When Mo2CoB2 [Immm] is calculated with r2SCAN + SOC (remark: not checked against measurements), the Fermi surface area (both spin channels included) is 28.6 Å⁻², the average carrier speed at the Fermi level is 3.80 ×10⁵ m/s and the density of states at the Fermi level is 0.534 states/(eV atom).

When TiNi2Cu [Pmmn] (in the setting with a < b) is calculated with PBEsol (remark: not checked against measurements), the Fermi surface area (both spin channels included) is 26.3 Å⁻², the average carrier speed at the Fermi level is 4.06 ×10⁵ m/s and the density of states at the Fermi level is 0.535 states/(eV atom).

We ran HSE06 on HfRuP [P-62m] (remark: not checked against measurements; the lattice has imaginary phonons at 295 K in one or more functionals) and found that its Fermi surface area (both spin channels included) is 15.8 Å⁻², its average carrier speed at the Fermi level is 3.60 ×10⁵ m/s and its density of states at the Fermi level is 0.523 states/(eV atom).

We ran PBEsol on Mo3B2 [P4/mbm] (remark: not checked against measurements) and found that its Fermi surface area (both spin channels included) is 34.7 Å⁻², its average carrier speed at the Fermi level is 5.78 ×10⁵ m/s and its density of states at the Fermi level is 0.472 states/(eV atom).

When CsCl-type PdAl is calculated with RPBE (remark: not checked against measurements), the Fermi surface area (both spin channels included) is 36.9 Å⁻², the average carrier speed at the Fermi level is 10.7 ×10⁵ m/s and the density of states at the Fermi level is 0.323 states/(eV atom).

When Li2Pd [P6/mmm] is calculated with r2SCAN + SOC (remark: not checked against measurements; the lattice has imaginary phonons at 295 K in one or more functionals), the Fermi surface area (both spin channels included) is 23.9 Å⁻², the average carrier speed at the Fermi level is 9.52 ×10⁵ m/s and the density of states at the Fermi level is 0.227 states/(eV atom).

We ran PBEsol on LiPtGa2 [Fm-3m] (remark: not checked against measurements) and found that its Fermi surface area (both spin channels included) is 27.7 Å⁻², its average carrier speed at the Fermi level is 11.6 ×10⁵ m/s and its density of states at the Fermi level is 0.218 states/(eV atom).

We ran LAK on CaAg [Cmcm] (remark: not checked against measurements) and found that its Fermi surface area (both spin channels included) is 23.1 Å⁻², its average carrier speed at the Fermi level is 7.27 ×10⁵ m/s and its density of states at the Fermi level is 0.646 states/(eV atom).